Calculated properties

Formula & Method & Remark & Calculated insulator gap [eV] \\
\hline
interface between a-Ta$_{0.9}$Hf$_{0.1}$O$_{2.45}$ and molybdenum disulfide monolayer & dielectric-dependent PBE0 & a learned potential made the glass; this method failed its lab check & 5.626 \\
interface between a-Ba$_{0.6}$Hf$_{0.4}$O$_{1.4}$ and 4H-SiC & dielectric-dependent PBE0 & a learned potential made the glass & 5.235 \\